DFT results

Ba3SiO5 [I4/mcm, #140], point defect Te_Si, site fraction 1/4
functional: PBEsol
computed max. energy gap near EF: 2.290 eV
computed occupied-unoccupied gap: 2.290 eV

Li2TeI6 [R-3, #148], 2D sheet, 1-layer slab
functional: rVV10
ionization potential (IP): 6.5 eV

Al2SSe2 [Cm, #8]
functional: PBEsol
remark: doubtful: it relaxed to a cell whose proportions differ from the given one's by over 8%
B0: 31 GPa

La4RhIn [C2/c]
functional: PBEsol
mean atomic volume: 29 Å3/atom

In7NiSe8 [P3m1, #156], near pair
functional: HSE06
computed occupied-unoccupied gap: 0.801 eV
total spin magnetic moment of the cell: 4 μ_B
highest spin magnetic moment among all atomic sites: 1.554 μ_B

Cr2Ir [Fd-3m, #227]
functional: HSEsol
near-Fermi-level density of states (DOS, window half-width ≈ 0.4 eV): 0.512 states/eV per atom

Ga2PAs, (110) slab, approximately 10 Å thick
functional: HSE06
conduction band minimum below the vacuum level: 4.0 eV

GdAgCu4 [F-43m, #216], neutral point defect H_i, 24-atom supercell
functional: HSE12s
near-Fermi-level density of states (DOS, window half-width ≈ 0.4 eV): 0.335 states/eV per atom
near-EF spin polarization: -11.24 %
total spin magnetic moment of the cell: 29.19 μ_B

Mg8N4H3F [R-3m]
functional: LC-ωPBE
median of the optical transition energies: 12.85 eV

Mg2Au3Cu [Cmmm, #65]
functional: PET-MAD-S 1.6 (machine-learned potential)
B0: 84 GPa

Zr4NbZn5 [P4/mmm], neutral Zn vacancy (site 1 of 3), 40-atom cell
functional: r2SCAN
mean outward relaxation of the nearest neighbours around the defect: -0.045 Å
maximum host-atom displacement: 0.102 Å

In3Ga3S8 [Imm2, #44], neutral point defect V_In (4-fold site), 28-atom supercell
functional: PBEsol
near-Fermi-level density of states (DOS, window half-width ≈ 0.4 eV): 0.111 states/eV per atom